DFT results

We ran HSE06 on one added water molecule (whole or as two hydroxyls) in amorphous Ga-Zn oxide (Ga:Zn = 1:1) (at a site beside a void where it rests at charge 0 as two hydroxyls, with O bonded to Zn at 1.96 Å, Zn at 2.02 Å, Zn at 2.14 Å, and O bonded to Zn at 1.95 Å, Zn at 1.99 Å, Zn at 2.35 Å, Fermi level at the conduction band minimum, against water vapour) (remark: a learned potential made the glass; not checked against measurements, and a related check on crystals missed; without dispersion; one site in one model) and found that its formation energy in charge state 0 is -0.29 eV.
When N substituting for Si at the (0001) stacking fault, (4,1) in Zhdanov notation, in hexagonal SiC [No. 186] (4H polytype, Zhdanov notation read towards the Si face, charge state +1) is calculated with r2SCAN (VASP), the Bader charge of N at the site nearest the fault plane is -0.6 e, the distance from N on the site closest to the fault plane to its nearest C neighbor is 1.687 Å, the off-center displacement of N at the site closest to the fault plane is 0.00 Å, the Bader charge of N far from the fault is -0.6 e, the minimum N–C distance far from the fault plane is 1.678 Å and the off-center displacement of N far from the fault is 0.00 Å.